| Crystal | Space group | System | Theory | Result | experiment |
|---|---|---|---|---|---|
| Ag2ScSi2 | I4/mmm | non-spin-polarized | r2SCAN meta-GGA | volumetric mass density 6.04 g cm⁻³; cohesive energy E_c 4.07 eV/atom; N(E_F) 0.24 per eV per atom | - |
| Mn3Mo3O8 | C2/m | - | r2SCAN+U | volumetric mass density 5.65 g cm⁻³ | - |
| Be2Ni3Y | P6/mmm | - | r2SCAN meta-GGA | volumetric mass density 6.44 g cm⁻³; energy relative to competing phases -19 meV per atom; cohesive energy E_c 4.73 eV/atom; N(E_F) 0.44 per eV per atom | - |
| HISeSr | P6_3mc | - | r2SCAN+rVV10 | volumetric mass density 3.91 g cm⁻³; energy relative to competing phases 35 meV per atom; cohesive energy E_c 3.40 eV/atom | - |
| AlAuTe2 | Ibam | - | r2SCAN+rVV10 | volumetric mass density 6.80 g cm⁻³; energy relative to competing phases 6 meV per atom; cohesive energy E_c 3.48 eV/atom | - |
| Ag3CuF6 | P2_1/c | - | r2SCAN+rVV10 | volumetric mass density 6.35 g cm⁻³; energy relative to competing phases -15 meV per atom; cohesive energy E_c 3.35 eV/atom | - |
| Th5Sn4 | P63/mcm | - | r2SCAN meta-GGA | volumetric mass density 10.08 g cm⁻³; energy relative to competing phases -41 meV per atom; cohesive energy E_c 5.41 eV/atom; N(E_F) 0.67 per eV per atom | - |
| B2Ba2MgO6 | R-3m | - | r2SCAN+rVV10 | volumetric mass density 5.13 g cm⁻³; energy relative to competing phases -54 meV per atom; cohesive energy E_c 6.35 eV/atom | - |
| rock-salt HoN | - | - | DFT (PBE) | volumetric mass density 10.25 g cm⁻³; energy relative to competing phases -1322 meV per atom | density = 10.26 g/cm³ (cubic, theoretical) |
| GeLi2O4Sr | I-42m | - | r2SCAN meta-GGA | volumetric mass density 4.22 g cm⁻³; energy relative to competing phases 6 meV per atom; cohesive energy E_c 4.96 eV/atom | - |
| CoRbS2 | R-3m | - | r2SCAN meta-GGA | volumetric mass density 4.47 g cm⁻³; energy relative to competing phases 101 meV per atom; cohesive energy E_c 3.59 eV/atom | - |
| CrF4Na | Fdd2 | - | r2SCAN+U | volumetric mass density 3.45 g cm⁻³ | - |
| CsNaO | R-3m | - | rev-vdW-DF2 | volumetric mass density 4.08 g cm⁻³; energy relative to competing phases 13 meV per atom | - |
| Cs3Cr2Br9 | R3m | - | DFT (PBE) | volumetric mass density 4.00 g cm⁻³; energy relative to competing phases 10 meV per atom; cohesive energy E_c 2.91 eV/atom | - |
| Cl3CrCs | I4/mmm | - | r2SCAN meta-GGA | volumetric mass density 1.21 g cm⁻³; energy relative to competing phases 329 meV per atom; cohesive energy E_c 3.10 eV/atom | - |
| Ni6Pa2O11 | I4/mmm | - | r2SCAN+U | volumetric mass density 6.90 g cm⁻³ | - |